Computed values

gaseous PtMe3(OH)⁻, in loosely held pieces, anion of: hydroxotrimethylplatinum / ωB97M-V//ωB97X-D3(BJ) / GS spin multiplicity: 2
Ca-Zr co-doped wurtzite GaN with 16.7% Ca and 16.7% Zr on the cation sites, stress-free, one quasi-random Ga32Ca8Zr8N48 cell, single domain / r2SCAN+rVV10 / electronic (clamped-ion) part of the piezoelectric coefficient e33: -0.82 C/m² / internal-strain contribution to the piezoelectric constant e33: 2.31 C/m² / C33 (clamped-ion): 348 GPa
InGaZnO₄ in the amorphous state, O atom (neighbours Zn at 1.97 Å (which has 5 O), Zn at 2.00 Å (4 O), Zn at 2.05 Å (4 O), In at 2.07 Å (5 O); 2.44 Å from the defect) at interstitial H (charge -1; as H on metal; nearest metals Zn at 1.6 Å, Zn at 1.8 Å, In at 2.7 Å, In at 2.7 Å and Zn at 3.2 Å) / HSE06 ΔSCF on r2SCAN geometries (remark: not checked against measurements; a learned potential made the glass; usually not the lowest form at this charge; includes a lasting rearrangement of the glass; without the cell's charged background, about 0.2 eV higher per unit of positive charge) / O 1s core-level binding energy shift relative to the O average in the defect-free film: -0.95 eV
GeO₂ in the amorphous state, reaction Ge-O + H2 → Ge-H + H-O of one molecule with one Ge-O bond, at one 1.77 Å bond picked for a low transition state, with the attacked Ge bonded to 4 O, and the leaving O to 2 Ge at an angle of 116° to the bond / PBE0-D3(BJ) on r2SCAN+rVV10 geometries (remark: barely checked against measurements; a learned potential made the glass; probably about 0.2 eV too low, to judge by coupled cluster on molecules; reducing the cations instead may be far more favourable) / E(TS) − E(free molecule) − E(empty glass): 1.36 eV / energy barrier relative to the most stable pre-reaction complex at the bond: 1.49 eV
isolated neutral He–Os atom pair, lowest electronic state found, classical scattering by the repulsive part of the potential, by centre-of-mass energy / scalar-relativistic MP2 (remark: not checked against measurements) / cross section for momentum transfer at an energy of 100 eV: 1.67 Å² / cross section for momentum transfer at an energy of 300 eV: 0.900 Å² / cross section for momentum transfer at an energy of 1000 eV: 0.394 Å² / cross section for momentum transfer at an energy of 3000 eV: 0.158 Å²
gas-phase dissociative electron attachment e⁻ + SnMeCl2 → SnCl2 + CH3⁻ / r2SCAN-D4//ωB97X-D3(BJ) (remark: not checked against measurements) / 0 K thermochemical threshold energy: 1.04 eV
elementary step SiBr₂CH₃* + * → SiBrCH₃* + Br* on tetragonal MoSi₂(112) with Si termination / r2SCAN+rVV10//rev-vdW-DF2 (remark: not checked against measurements) / reaction energy relative to isolated adsorbed species, without coadsorbate interactions: -0.40 eV
In₂O₃ in the amorphous state, O atom (bonded to 3 In at 2.03 to 2.13 Å) (the highest in coupling of 3 such), defect-free, quenched sample 4 / LAK on r2SCAN geometries (remark: such values missed their lab check; a learned potential made the glass) / ¹⁷O NMR quadrupolar coupling parameter C_Q: 5.54 MHz
a regular Si-O bond near the interface of HfO2/SiO2 on Si(001), 1.7 Å into the amorphous SiO2 from interface 1, the upper (001) face of Si against SiO2, total charge 0, reaction: among the atoms of Si-O + H2O, a step that breaks Hf-O and O-H and forms O-H and Si-O / r2SCAN meta-GGA (remark: one path at one site in one model; a more direct path may be much lower; not checked against measurements) / E_a (forward): 3.01 eV / energy of the transition state relative to the final state: 0.62 eV
α-beryllium oxide, H interstitial (Hᵢ), charge -1, atom: Be with 4 O at 1.58 to 1.67 Å, 3.2 Å from the defect / r2SCAN ΔSCF (remark: such values missed their lab check, which had only other elements) / Be 1s core-level shift relative to the perfect crystal: -0.75 eV / initial-state component of the beryllium 1s XPS chemical shift, referenced to the defect-free host: -0.74 eV / final-state term of the Be 1s CLS (referenced to the defect-free bulk): -0.01 eV
gas-phase dissociation Ir(allyl)(CO) → Ir(allyl) + CO / PBE0-D3(BJ)//ωB97X-D3(BJ) (remark: not checked against measurements) / ΔE_diss(0 K): 2.77 eV
silicon, Pt-F pair (Pt_Si–Fᵢ), charge 0, spin 1/2, about Cs symmetry, nucleus: F with 2 Si at 1.72 to 1.85 Å, part of the defect, 3.04 Å from the atom with the most spin / r2SCAN on HSE06 geometries (remark: sensitive to the k-mesh; rough, as it's sensitive to the k-mesh; in a test radical the isotropic part was over 25% off the all-electron value) / isotropic ¹⁹F hyperfine coupling constant: -25.5 MHz / anisotropic ¹⁹F hyperfine constant b (A∥ = a + 2b): 0.50 MHz
gas-phase reaction InF3 + H2O → InF2(OH) + HF / r2SCAN-D4//PBE0-D3(BJ) (remark: not checked against measurements) / ΔH(298 K) of reaction: 21.7 kJ mol⁻¹
amorphous-phase CoSi, melt-quenched / GGA-PBEsol (remark: a learned potential made the glass) / typical Co–Co NN distance: 2.53 Å / typical d(Co–nearest Si): 2.23 Å / typical Si–Si NN distance: 2.51 Å
an isolated pair of neutral Rh and Hf atoms, lowest electronic state found, spin-unrestricted / scalar-relativistic r2SCAN / expectation value of S² at a separation of 0.35 Å: 0.76 / expectation value of S² at a separation of 0.4 Å: 0.75 / expectation value of S² at a separation of 0.45 Å: 3.76 / expectation value of S² at a separation of 0.5 Å: 3.75 / expectation value of S² at a separation of 0.6 Å: 3.75 / expectation value of S² at a separation of 0.7 Å: 3.76
gallium incorporated at one Si lattice site 4.5 Å beneath the CoSi₂(111) surface (Si-terminated) / BEEF-vdW on rescaled rev-vdW-DF2 geometries (remark: the same calculation in rev-vdW-DF2 missed its lab check on pure metals; the thin clean slab is slightly more stable with its upper planes slid) / energy change on replacing one silicon atom with gallium drawn from gaseous GaH₃ less 3/2 H₂, the removed atom going to solid silicon: -0.68 eV / energy of the impurity at this site relative to the same kind of site 6.1 Å deep (negative means more stable here): 0.00 eV
gas-phase dissociative ionization e⁻ + 4-MeC6H4NH2 → C6H6N (SMILES Nc1cc[c]cc1) + CH3⁺ + 2 e⁻, parent molecule: 4-methylaniline / CCSD(T)//ωB97X-D3(BJ) / 0 K thermochemical threshold energy: 14.22 eV
Rh (Fm-3m), free-standing 2.28 nm thick (100) film, 12 atomic layers, 300 K, current along [001] / RPBE on rescaled r2SCAN geometries (remark: not checked against measurements) / ballistic Landauer conductance per width: 54.7 G₀/nm / Sharvin conductance per unit cross section G_Sh/A: 1.83 ×10¹⁵ S/m² / ballistic conductance per unit area normalised by its bulk value: 0.787 / relative conductivity σ/σ_bulk (constant-τ approximation, same τ for both): 0.605
Σ67 (337)[1-10] symmetric tilt grain boundary in rock-salt TaC / r2SCAN meta-GGA (remark: not checked against measurements) / work of separation (W_sep): 4.08 J/m2
conversion of H₂O and SiCl(OH)₂(OSiH₃) to HCl and Si(OH)₃(OSiH₃) in an aqueous medium, undissociated molecules at 1 mol/L in pure water, no explicit solvent / LC-ωPBE-D3(BJ)/SMD//B3LYP-D4 (remark: checked against only a few measurements) / change in Gibbs energy on reaction at 25 °C: -9.4 kJ mol⁻¹
a shorted capacitor of wurtzite AlN (0001) between W(110) electrodes, 12 cation planes thick, bcc W strained to fit the film, abrupt single-domain model / LDA on r2SCAN+rVV10 geometries (remark: the same calculation in HSE06 missed its lab check) / electron barrier height for polarization directed away from the interface: 1.76 eV / electron barrier Φ_e at the interface with positive bound polarization charge: 2.57 eV / Schottky barrier for holes Φ_Bp (P away from the contact): 2.57 eV / p-type Schottky barrier with polarisation pointing towards the interface: 1.77 eV
gas-phase dissociation Mo(EtCp)2H⁻ → Mo(EtCp)2 + H⁻ / ωB97M-V//ωB97X-D3(BJ) (remark: not checked against measurements) / dissociation energy (T = 0 K): 2.48 eV
gaseous tantalum pentachloride (TaCl5), Cl atom (bonded to Ta; Cl-Ta 2.27 Å; one of 3 alike), isolated molecule / HSE06 ΔSCF on r2SCAN+rVV10 geometries (remark: its lab check passed, but lacked some of these elements) / Cl 2p3/2 core ionization energy (vacuum-level reference, calibrated using one measured peak): 206.28 eV / Cl 2p3/2 core-electron binding energy shift (ΔCEBE) relative to Cl bound to H in an isolated HCl molecule: -1.11 eV
a-InGaZnO (In:Ga:Zn = 2:2:1), O atom (bonded to 1 In, 1 Ga and 1 Zn; 3.48 Å from the defect) at interstitial H (charge +1; as a hydroxyl; nearest metals Zn at 2.5 Å, Zn at 2.6 Å, Ga at 2.7 Å, In at 2.7 Å and In at 2.9 Å) / LAK on r2SCAN geometries (remark: such values missed their lab check; a learned potential made the glass) / ¹⁷O NMR quadrupolar coupling parameter C_Q: 5.34 MHz